Calculated properties

Mo Σ3(111) with S_i at GB site 1 | r²SCAN (our DFT code, on a learned potential's structure, mesh ang: 32) | grain boundary segregation energy per defect: -2.29 eV | grain-boundary energy γ_GB: -0.0500 J m⁻²
Mo Σ13(510) GB with interstitial O at site 1 and substitutional O at the large-volume site | r²SCAN | grain boundary segregation energy per defect: -2.09 eV | grain-boundary energy γ_GB: -0.69 J m⁻² | excess volume: 1.34 Å
Σ27(115) CSL boundary in cobalt with B substituted for the tightly packed Co atom | LDA (VASP, mesh ang: 32) | grain boundary segregation energy per defect: -1.81 eV
Σ11(113) boundary in Rh with one N interstitial (site 1) per 2-fold supercell | PET-MAD (a learned potential) | grain boundary segregation energy per defect: -0.27 eV | grain-boundary energy γ_GB: 0.25 J m⁻² | excess volume: 0.332 Å
Rh Σ11(113) grain boundary with P at interstitial site 1 | PET-MAD (a learned potential) | grain boundary segregation energy per defect: -1.09 eV | grain-boundary energy γ_GB: -1.03 J m⁻² | excess volume: 1.01 Å
Σ5(310) W GB with O_i at site 1 | r²SCAN (our DFT code, on a learned potential's structure, mesh ang: 24) | grain boundary segregation energy per defect: -3.33 eV
Σ5(210) Ir GB with Si_i at site 1 | r²SCAN | grain boundary segregation energy per defect: -1.42 eV | grain-boundary energy γ_GB: 0.25 J m⁻² | excess volume: 0.903 Å | specific resistance AR: 0.636 fΩ m²
Cu Σ17(223) GB with S substituted for Cu at the loose site | HSE06 (VASP, on a learned potential's structure, coarse mesh) | grain boundary segregation energy per defect: -0.0100 eV
Σ7(123) GB of Ir co-doped with Si (interstitial position 2) and C (interstitial position 3) | LDA (VASP, on a learned potential's structure, mesh ang: 32) | grain boundary segregation energy per defect: -0.91 eV
a Σ13(510) grain boundary in Mo with C in hole 1 and C for its tight atom | PET-MAD (a learned potential) | grain boundary segregation energy per defect: -1.33 eV | grain-boundary energy γ_GB: 0 J m⁻² | excess volume: 0.727 Å
Ru (10-15) GB with S_i (site 3) + O_Ru (loose site) | r²SCAN (VASP, on a learned potential's structure, cutoff ev: 450, mesh ang: 32, semicore: True) | grain boundary segregation energy per defect: -1.52 eV
O-doped Ru (10-15) GB (model 2, interstitial site 2) | LDA (VASP, on a learned potential's structure) | grain boundary segregation energy per defect: -2.25 eV